First-principles data

crystal, system, theory, remark, calculated mean energy of the second-lowest minority-spin impurity band in the gap (above the valence band edge) [eV], calculated bottom of the second-lowest minority-spin impurity band in the gap (above the valence band edge) [eV], calculated top of the second-lowest minority-spin impurity band in the gap (above the valence band edge) [eV], filling of the second-lowest minority-spin impurity band in the gap [%], share on Si of the second-lowest minority-spin impurity band in the gap [%], share on Si's neighbors of the second-lowest minority-spin impurity band in the gap [%]
GaN (P63mc) with Si on 2.78% of the N sites (1.2×10²¹ cm⁻³), "periodic array of neutral dopants, at the undoped r2SCAN lattice, no spin-orbit coupling", HSE06 on r2SCAN geometries, not checked against measurements; the valence band edge is ill-defined, 1.23, 1.01, 1.90, 75, 25, 33